Simulation summary

periodic (001) heterostructure of alternating SrTiO3 and LaAlO3 perovskite layers, 1/1 cation-plane stacking, stress-free, P4bm, pseudocubic a ≤ b
functional: DFT (PBEsol)
remark: the same calculation in PBEsol on the r2SCAN+rVV10 structure missed its lab check
aa component of the electronic dielectric tensor: 5.41
ε^∞_bb: 5.41
ε_∞ (E ∥ c): 5.25